First-principles data

[MEAM (force field)] TiCo (Pm3̄m, No. 221), (110) in-plane biaxial strain of +2%: mean atomic volume = 12.8 A^3/atom
[HSE06] Mg4MnSe4Te (I-4): mean atomic volume = 27.6 A^3/atom
[PBEsol] In₃BP₄ (R3̄m, No. 166), at 6 GPa: mean atomic volume = 16.6 A^3/atom
[EAM (force field)] TiCu3Al2 (P63/mmc) (remark: doubtful: it relaxed to a cell whose proportions differ from the given one's by over 8%): mean atomic volume = 14.7 A^3/atom
[PBEsol] LaBiAl₂O₆ (P3̄m1, No. 164): mean atomic volume = 13.1 A^3/atom
[r2SCAN] WMoO₆ (P4/mmm, No. 123), at 7.5 GPa: mean atomic volume = 13.3 A^3/atom
[HSE06] RbZnP (P-6m2): mean atomic volume = 26.6 A^3/atom
[r2SCAN+D3(BJ)] As₂S₇ (P1̄, No. 2): mean atomic volume = 24.3 A^3/atom
[SevenNet-l3i5 (machine-learned potential)] La₂YLi₃O₆ (C2/m, No. 12): mean atomic volume = 17.2 A^3/atom
[r2SCAN] Hf₂ZrN (Cmmm, No. 65): mean atomic volume = 17.7 A^3/atom
[r2SCAN] TaPd₂Au (I4/mmm, No. 139): mean atomic volume = 15.8 A^3/atom
[MACE-MPA-0 (machine-learned potential)] Nb₂Ni₇ (C2/m, No. 12): mean atomic volume = 12.4 A^3/atom
[PBEsol] BaAlBr6 (Fm-3m), at 6 GPa: mean atomic volume = 36.6 A^3/atom
[r2SCAN] In₄AsSb₃ (Amm2, No. 38): mean atomic volume = 33.6 A^3/atom
[HSE06] Fe₂NiAlC (P4/mmm, No. 123) (remark: doubtful): mean atomic volume = 11.1 A^3/atom
[PBEsol] BaCaRh4In2 (P2/m): mean atomic volume = 23.7 A^3/atom